| crystal | symmetry | system | method | remark | ionization energy [eV] |
|---|---|---|---|---|---|
| BN | P-6m2 | sheet, 2 layers | HSEsol | doubtful | 6.7 |
| CdZnSSe | R3m | (11-20) surface, 6.0 Å film | DFT-PBEsol | - | 5.8 |
| Ge3Si(11-20) surface | R3m, rhombohedral | 6.0 Å film, hydrogen-capped | DFT-PBEsol | - | 4.6 |
| 3R-molybdenum diselenide | - | nanosheet, 5 layers | DFT (LDA) | doubtful | 4.9 |